DFT results

crystal  space group  case  theory  lowest Γ-point phonon frequency excluding acoustic modes (imaginary reported as negative) [cm⁻¹]
Zr2AgAl  I4/mmm  -  AM05  122.1
Ag5 Sn1  C2  (100) plane strained biaxially by -3%  PBEsol  68.94
antiperovskite Ba3SnO  Pm-3m  -  LDA  34.80
CaMg2Ag2  I4/mmm  -  HSE06  78.45